Calculated properties

Q: What does TPSSh give for monoclinic ordered Al0.25In0.5Ga0.25Se0.5S0.5 [Cm, #8] (remark: doubtful: it includes the strain energy of another functional's geometry)?
A: The ΔE_mix vs. Cm In3GaSe2S2 and Cm Al3GaSe2S2 is -6.636 meV atom⁻¹.